{"compound": "CH3CHCH(a) → CH3CHC(a) + H(a) on the Co(0001) facet", "method": "rev-vdW-DF2", "r(C···H) of the scissile bond in the transition structure [Å]": 1.60, "magnitude of the TS imaginary frequency with the slab atoms held fixed [cm^-1]": 722, "Q_ads^TS (Bader, net) [e]": -0.50, "E_ZPE(TS) − E_ZPE(IS) [eV]": -0.10}
{"compound": "B(NH2)2⁺ formation from gas-phase BCl(NH2)2 (e⁻ + BCl(NH2)2 → B(NH2)2⁺ + Cl + 2e⁻)", "method": "ωB97M-V//ωB97X-D3(BJ)", "remark": "not checked against measurements", "reaction threshold energy from thermochemistry at 0 K [eV]": 11.04}
{"compound": "germanium atom replacing selenium in a free-standing InSe monolayer", "method": "dielectric-dependent range-separated hybrid r2SCAN", "remark": "such values missed their lab check", "ε(-/2-) − E_v [eV]": 3.05, "E_c − ε(-/2-) [eV]": 0.12, "absolute (-1/-2) transition level (vacuum level = 0) [eV]": -3.89}
{"compound": "monoclinic HfO2", "space_group": "P21/c", "system": "carbon–vacancy complex (C_O–V_O), charge -2, on the O site with 4 Hf at 2.14 to 2.25 Å, atom: Hf with 5 O at 2.08 to 2.23 Å and 1 C at 2.12 Å, 2.1 Å from the defect", "method": "PBEsol ΔSCF on r2SCAN geometries", "remark": "such values missed their lab check, which had only other elements; the frozen core may make Hf's shifts 10 to 20% too large", "Hf 4f BE shift vs. pristine crystal [eV]": -1.75}
{"compound": "amorphous Al2O3 with 7.2 OH per nm²", "system": "reaction O-H* + MoO2Cl2 → O-MoO2Cl* + HCl at a full inhibitor layer of bis(dimethylamino)dimethylsilane (bound by SiMe2(NMe2)2 + H* → SiC4H12N* + C2H7N; 1.8 per nm²), less one molecule per cell,, 1.11 nm² cell, gas at 10 Pa", "method": "transition-state theory on r2SCAN+rVV10", "remark": "not checked against measurements; one patch of a glass that a learned potential made; the slab has a lower form; with estimated vibrations", "log10(net TOF / s⁻¹) at 250 °C, without competing reactions": 4.2, "log10(net TOF / s⁻¹) at 400 °C, without competing reactions": 4.1, "log10(net TOF / s⁻¹) at 550 °C, without competing reactions": 3.8}
{"compound": "Si42C10O64 model of amorphous silicon oxycarbide containing 9 at.% carbon and no hydrogen", "system": "reaction Si-O + H2 → Si-H + H-O of one molecule with one Si-O bond, for cleavage of one 1.67 Å bond selected for a low transition-state energy, where the attacked Si has 4 O neighbors and the departing O has 2 Si neighbors, with an Si–O–Si angle of 158°", "method": "PBE0-D3(BJ) on r2SCAN+rVV10 geometries", "remark": "not checked against measurements; the glass is a bond-switching model", "pre-reactive complex energy relative to the separated reactants (free molecule and empty glass) [eV]": -0.13}
{"compound": "Si(111), with one H on each top Si atom, then modified (H replaced by Cl: 5.2 per nm²)", "system": "recoil ejection of Cl from the surface, kick along the outward normal to the Cl atom, which has 1 Cl-Si bond to the surface and is outermost, 1.15 nm² cell at 0 K, one trajectory after a recoil of 4.949 eV", "method": "r2SCAN molecular dynamics", "potential energy gained by the system at time 10.27 fs [eV]": 0.98, "potential energy gained by the system at time 22.85 fs [eV]": 2.19, "potential energy gained by the system at time 38.25 fs [eV]": 3.18, "potential energy gained by the system at time 58.05 fs [eV]": 3.92, "potential energy gained by the system at time 84.45 fs [eV]": 4.24}
{"compound": "a-InGaZnO4 (low density, 5.24 g/cc)", "system": "O atom (bonded to 1 In, 1 Ga and 1 Zn; 3.18 Å from the defect) at an O vacancy holding one H (charge +1; as H on metal; the missing O was bonded to 2 In and 1 Ga; nearest metals Ga at 1.8 Å, In at 2.3 Å, In at 2.4 Å, Ga at 3.3 Å and In at 3.4 Å)", "method": "HSE06 on r2SCAN geometries", "remark": "such values missed their lab check; a learned potential made the glass", "¹⁷O quadrupolar coupling constant C_Q [MHz]": 5.27}